GGA-PBEsol run on rhombohedral Ti-Nb-Ru compound Ti2Nb2Ru (No. 166) (remark: doubtful: the cell and its end members may not have kept one structure) finished: energy of mixing from Ti4Ru and Nb4Ru in the R-3m structure = 46.90 meV/atom